rev-vdW-DF2 predicts that MeCpH adsorbed on Ru(0001) (MeCpH: 1-methylcyclopentadiene) has a shortest bond from adsorbate C to surface Ru of 2.17 Å, a shortest bond from adsorbate H to surface Ru of 1.96 Å, a longest C-C bond length within the adsorbate of 1.52 Å and a C-H bond length within the adsorbate of 1.15 Å.